Calculated properties

We ran r²SCAN+U on Cr1 Cu1 Mn2 O6 (P1, no. 1) and found that its minimum Mn–O interatomic distance is 1.88 Å, its minimum Cu–O interatomic distance is 1.92 Å and its minimum Cr–O interatomic distance is 1.93 Å.